## Al(CH3CH(CH2)CH3)2(CH2CHCH2) adsorbed on Al/Ir-terminated IrAl(110)
rev-vdW-DF2 results
remark: a pose with a barely broken bond is lower; some starts fell apart, so it may be short-lived
shortest Al–Ir bond length between adsorbate and surface: 2.54 Å
nearest-neighbor distance from adsorbate Al to surface Al: 2.83 Å
shortest C–Al bond length between adsorbate and surface: 2.26 Å
shortest C–Ir bond length between adsorbate and surface: 2.21 Å
longest intra-adsorbate Al-C bond length: 2.23 Å
longest C–C bond in the adsorbed species: 1.53 Å